DFT results

Compound; Symmetry; Theory; Result
MgCuZn; Imma; r²SCAN; "density 5.712 g cm⁻³; average nearest-neighbor distance 2.638 Å; cell parameter a 5.007 Å; b-axis length 5.054 Å; lattice parameter c 7.042 Å; mean distance between the copper site and the 12 closest atoms 2.722 Å"
OsAs4; #20; PET-OMat-S (machine-learned potential); B0 112 GPa
Ti2NbMo3N6; #146; PBEsol; "elastic tensor component C33 816.3 GPa; elastic tensor component C44 274.1 GPa; Poisson's ratio νH in the Hill approximation 0.235; polycrystalline longitudinal elastic wave velocity vl 8.960 km s⁻¹; transverse acoustic velocity vT in polycrystalline form 5.273 km s⁻¹; Debye temperature derived from elastic moduli 813.3 K"
Cu2GeS3; #44; r2SCAN+D3(BJ)-ATM; density of states within about 0.4 eV of the Fermi energy 0.103 states/eV per atom